Computed values

When TiHf3RbN5 (P21/m) is calculated with r2SCAN, the ΔHf is -1.7 eV atom⁻¹.
We ran r2SCAN on ordered Sn0.5Ge0.5I2 (P2/m) and found that its incompressibility is 10 GPa.